glassy InGaZnO4, In atom (bonded to 6 O; 3.79 Å from the defect) at an O vacancy (charge 0; the missing O was bonded to 2 In and 2 Zn; nearest metals In at 1.4 Å, Zn at 1.8 Å, In at 2.4 Å, Zn at 2.8 Å and In at 3.8 Å); HSE06 on r2SCAN geometries (remark: such values missed their lab check, which had only other elements; a learned potential made the glass); quadrupole coupling C_Q of ¹¹⁵In: 242 MHz